{"compound": "Si", "system": "gold–lithium defect pair (Au_{Si}–Li_{i}), spin-1/2 center with charge -1 and roughly C1 symmetry", "method": "PBEsol on HSE06 geometries", "combined contribution of all gold atoms to the net spin magnetisation [electrons]": 0.15, "combined contribution of all lithium atoms to the net spin magnetisation [electrons]": 0.02, "combined contribution of all silicon atoms to the net spin magnetisation [electrons]": 0.83}